DFT results

ordered Mg0.75Zn0.25O in Pm-3m, #221 | r²SCAN | m*e along the lightest axis: 0.31 m0 | largest principal value of the conduction-band effective mass tensor: 0.31 m0 | electron density-of-states effective mass: 0.30 m0 | CB to CB+1 separation ΔE at the CBM k-point: 3.96 eV | minimum energy separation to the next conduction band for states near the CBM: 3.91 eV | lowest hole effective mass in any crystal direction: 0.92 m0